Computed values

1. intermetallic MnPtBe$_{2}$ in Fm$\bar{3}$m, transition: Curie: PBE force theorem, mean field Curie temperature T$_{C}$ in the mean-field approximation (force theorem) 543 K
2. Co$_{9}$P (cobalt phosphide) in P4/m, transition: Curie: PBE force theorem, mean field Curie temperature T$_{C}$ in the mean-field approximation (force theorem) 1237 K
3. Heusler TiMnCo$_{2}$, transition: Curie: PBE force theorem, mean field Curie temperature T$_{C}$ in the mean-field approximation (force theorem) 1294 K
4. Cu$_{3}$MnO$_{5}$ (copper manganese oxide) in C222$_{1}$, transition: Curie: PBE force theorem, mean field Curie temperature T$_{C}$ in the mean-field approximation (force theorem) 255 K
5. intermetallic MnAu$_{2}$ in I4/mmm, transition: Curie: PBE force theorem, mean field Curie temperature T$_{C}$ in the mean-field approximation (force theorem) 939 K
6. VMnNi2Sb2 in I-42d, transition: Curie: PBE force theorem, mean field Curie temperature T$_{C}$ in the mean-field approximation (force theorem) 606 K
7. intermetallic LuFeCo in Imma, transition: Curie: PBE force theorem, mean field Curie temperature T$_{C}$ in the mean-field approximation (force theorem) 1157 K
8. MnRhGe (manganese rhodium germanide) in Ima2, transition: Curie: PBE force theorem, mean field Curie temperature T$_{C}$ in the mean-field approximation (force theorem) 802 K